{"compound": "Ni4CuAgAl6", "space_group": "C2/m", "method": "DFT (r2SCAN)", "theoretical band gap [eV]": 0.00}